DFT results

Q: What does SCAN give for NaLaSn2P4S12 in P1?
A: The heat of formation is -0.78 eV/atom.